Computed values

## Hf2TiN2 (C2/m, monoclinic)
DFT-r2SCAN results
calculated electronic band gap: 0.00 eV

## Cr2IrB2(010) surface (Pnnm, orthorhombic), outermost layer B, subsurface Ir
DFT-r2SCAN results
scalar surface stress ½ Tr f (positive if tensile): 2.2 N/m

## Na3DyCl6 (P21/c, monoclinic), missing chlorine atom (VCl), site 4e at 0.25 0.69 0.42
r²SCAN+rVV10 with HSE06 band edges results
number of unpaired electrons (q = +1): 0.00
number of unpaired electrons (q = 0): 1
number of unpaired electrons (q = -1): 0.00

## Cu2InAlSe4 (I-4, tetragonal), substitutional magnesium impurity at the aluminum site (MgAl)
r²SCAN with HSE06 band edges results
number of unpaired electrons (q = 0): 1
number of unpaired electrons (q = -1): 0.00

## Ga2AlN3 (Imm2, orthorhombic), missing gallium atom (VGa), in the growth that favours it most
r²SCAN with HSE06 band edges results
ΔEf(q = +3) with the Fermi energy at the VBM: 4.83 eV
ΔEf(q = +2) with the Fermi energy at the VBM: 5.96 eV
ΔEf(q = +1) with the Fermi energy at the VBM: 6.14 eV
ΔEf(q = 0) with the Fermi energy at the VBM: 6.96 eV
ΔEf(q = -1) with the Fermi energy at the VBM: 8.80 eV
ΔEf(q = -2) with the Fermi energy at the VBM: 10.97 eV

## SrSc2Se4(101) surface (Pnma, orthorhombic), outermost layer Se, subsurface ScSe, from the bulk band edges
DFT-HSE06 results
E_vac − E_CBM: 4.14 eV

## α-aluminum oxide (R-3c, rhombohedral), chlorine-silicon pair (ClO–SiAl)
DFT-r2SCAN results
metastable E(1+/2+) - E_VBM: 5.65 eV
metastable E(0/1+) - E_VBM: 4.99 eV

## Al0.933Ru0.067P (F-43m, cubic), random mixed crystal
DFT-r2SCAN results
mean atomic volume: 20.4 A^3/atom